shorted capacitor of polar (Pca21) Hf0.5Zr0.5O2 (001) on Ti-ended TiN(111) and under W(110), 8 cation planes thick, ordered alloy, rock-salt TiN and bcc W strained to fit the film, abrupt single-domain model, polarization counted from cubic fluorite, polarized away from the top interface, at the interface that the polarization points toward; r2SCAN+rVV10 (remark: not checked against measurements; the film became distorted at an interface; the film reconstructed here); distance between the film's outermost cation plane and the first electrode plane: 2.64 Å; Δz_buckling (first electrode layer): 0.19 Å; σ_Bader (electrode half next to the interface): 5.90 e/nm²; average net Bader charge of the outermost O in the film: -1.41 e; height of the film's outermost O atom relative to its last cation plane: 1.56 Å
reaction Sc(N(CH3)2)2* + H* → Sc(N(CH3)2)* + HN(CH3)2* on Al/Sc-terminated Al3Sc(111); rev-vdW-DF2 (remark: this method missed its lab check; the saddle is only one stage's, and another may be higher; DFT didn't follow the whole path); activation energy relative to the separately adsorbed reactants: 1.29 eV
isolated Ru adatom on Ta(110) with 25% Ag in the top layer; r2SCAN+rVV10 (remark: this method missed its lab check on metal adatoms; the added element's arrangement is assumed); adatom adsorption energy E_ads (gas-phase atom as zero, negative if bound): -6.447 eV
Si adatom on a freestanding 2H-MoTe2 monolayer; rev-vdW-DF2 (remark: the same atoms are lower as another defect; such values missed their lab check); E(0/-) - E_VBM: 1.40 eV; E_CBM - E(0/-): -0.29 eV; defect level ε(0/-1) with respect to the vacuum level: -3.68 eV; E(-/2-) - E_VBM: 1.75 eV; E_CBM - E(-/2-): -0.64 eV; defect level ε(-1/-2) with respect to the vacuum level: -3.33 eV
isolated slab with 5 metal-atom layers built from bulk ferroelectric Pca21 HfO2 in the (111) orientation, polar axis c, with 4 H2O taken up on each face and 1 × (H⁺ taken off on the positive face and H⁺ added on the negative face) per 45 Å² cell; one-shot HSE06 on r2SCAN+rVV10 orbitals and geometries (remark: not checked against measurements; the lowest empty level may be a vacuum state; some molecules are loosely bound and turn easily; sensitive to the arrangement of H; the k-mesh can miss a band edge); χ (P⁺ surface): 1.55 eV; electron affinity of the negative polar surface: 0.55 eV; calculated band gap (counting any surface states): 5.39 eV
polar Pca2₁ HfO2 containing Ni on 3.12% of cation sites together with compensating O-site vacancies on 1.56% of O sites, stress-free, one quasi-random Hf31NiO63 cell, uniform polarization reversal with the polar and spacer layers swapping roles; r2SCAN+rVV10; mean anion shift relative to the cation sublattice: 0.544 Å; path-averaged effective charge of an anion: -1.95 e
clean (-111) face of ZrO2 in the monoclinic phase, C atom (in C6H18N3Zr; bonded to 3 H and N; C-N 1.47 Å; one of 5 alike) of reacted Zr(NMe2)4 (split into C6H18N3Zr (on O and Zr) and C2H6N (on Zr)), coverage 0.75 per nm²; r2SCAN ΔSCF on r2SCAN+rVV10 geometries (remark: its lab check passed, but had no case like this; other products may be lower); C 1s XPS binding energy referred to the vacuum level of the surface before adsorption and calibrated to a single measured peak: 290.56 eV
gas-phase dissociative electron attachment e⁻ + BH2Et → BH2 + C2H5⁻; CCSD(T)//ωB97X-D3(BJ) (remark: not checked against measurements); thermochemical onset at 0 K: 4.55 eV